First-principles data

According to PBEsol, TaNbN [Pmn21] has a formation energy from the elements of -1.03 eV/atom.